First-principles data

Within r2SCAN shifted to the HSE06 gap, tetragonal ZnRuSbO6 [P4_2nm] is found to have a long-wavelength refractive index of 2.50, an electronic contribution to the dielectric constant of 6.27, a refractive index at 589 nm of 2.86, a Δn (long-wavelength limit) of 0.201, a birefringence at 589 nm of 0.240 and an energy at which direct absorption first reaches 1 per micrometre of 2.05 eV.
C13H13NO4 [P-1] was studied in r2SCAN+rVV10 shifted to the HSE06 gap, where its long-wavelength refractive index equals 1.78, its electronic contribution to the dielectric constant equals 3.18, its refractive index at 589 nm equals 1.84, its Δn (long-wavelength limit) equals 0.409, its birefringence at 589 nm equals 0.464 and its Abbe's number equals 18.
monoclinic Cd3AsIBr2 [Pm] was studied in r2SCAN+rVV10 shifted to the HSE06 gap, where its long-wavelength refractive index equals 2.30, its electronic contribution to the dielectric constant equals 5.29, its refractive index at 589 nm equals 2.55, its Δn (long-wavelength limit) equals 0.024, its birefringence at 589 nm equals 0.068 and its energy at which direct absorption first reaches 1 per micrometre equals 1.83 eV.
Within r2SCAN shifted to the HSE06 gap + SOC, tetragonal BiMgO2F [P4mm] is found to have a long-wavelength refractive index of 1.97, an electronic contribution to the dielectric constant of 3.88, a refractive index at 589 nm of 2.03, a Δn (long-wavelength limit) of 0.161, a birefringence at 589 nm of 0.180 and an Abbe's number of 21.
Within r2SCAN shifted to the HSE06 gap, rhombohedral TlInO2 [R-3m] is found to have a long-wavelength refractive index of 2.61, an electronic contribution to the dielectric constant of 6.84, a refractive index at 589 nm of 3.00, a Δn (long-wavelength limit) of 0.023, a birefringence at 589 nm of 0.222 and an energy at which direct absorption first reaches 1 per micrometre of 2.09 eV.
Within r2SCAN+U+rVV10 shifted to the HSE06 gap, orthorhombic C4H6FeO6 [P2_12_12_1] is found to have a long-wavelength refractive index of 1.64, an electronic contribution to the dielectric constant of 2.70, a refractive index at 589 nm of 1.66, a Δn (long-wavelength limit) of 0.030, a birefringence at 589 nm of 0.036 and an Abbe's number of 41.
Within r2SCAN shifted to the HSE06 gap, triclinic V3S5 [P1] is found to have a long-wavelength refractive index of 4.39, an electronic contribution to the dielectric constant of 19.3, a refractive index at 589 nm of 3.80, a Δn (long-wavelength limit) of 1.099, a birefringence at 589 nm of 0.855 and an energy at which direct absorption first reaches 1 per micrometre of 0.75 eV.
Within r2SCAN+rVV10 shifted to the HSE06 gap, β-ReCl4 [P2/c] is found to have a long-wavelength refractive index of 2.28, an electronic contribution to the dielectric constant of 5.20, a refractive index at 589 nm of 2.50, a Δn (long-wavelength limit) of 0.340, a birefringence at 589 nm of 0.517 and an energy at which direct absorption first reaches 1 per micrometre of 2.42 eV.